Computed values

Compound, Space group, Case, Functional, Remark, Result, experiment
ScYN2, P4/mmm, "(110) surface, 9.4 Å film", PET-OMat-S (machine-learned potential), -, surface energy 0.9 J m⁻², -
ScAlO3, R3c, -, r²SCAN+D3(BJ), -, calculated E_g^dir 5.408 eV, -
Sb2AsS2, C2/m, "neutral vacancy on the Sb sublattice (V_{Sb}) (5-fold site), 30-atom cell", vdW-DF-C09, -, N(E) within ~0.4 eV of E_F 0.338 states/eV per atom, -
CsTlClI, P4mm, -, GGA-PBE, doubtful, conduction-band effective mass 0.41 m₀, -
ZnI2O6, P3, "neutral vacancy on the I sublattice (V_{I}) (site 2 of 2), 27-atom cell", PBE+D4, -, net spin magnetization integrated over the cell 0.978 μB; largest single-site spin moment (m_max) 0.089 μB, -
beta′-MoO3, P21/c, -, HSE06@PBE, -, calculated largest gap near E_F 3.001 eV; calculated HOMO-LUMO gap 3.001 eV, "MoO3 (Pnma): optical gap 3.05 eV (direct edge, optical spectra)"
MgZn3O4, Pm-3m, "neutral vacancy on the Zn sublattice (V_{Zn}), 32-atom cell", GGA-PBEsol, -, average outward breathing displacement of the defect's nearest neighbours 0.143 Å; maximum displacement of a host atom from its unrelaxed position 0.146 Å, -
C15 HfFe2, -, "substitutional Mn on the Fe site (Mn_{Fe}), 6.25% Mn", GGA-PBE, -, "lattice parameter a 6.978 Å; doped-site bond distance d_avg, averaged over the 6 nearest neighbours 2.474 Å; ΔV/V (per-atom volumes) -0.098 %", -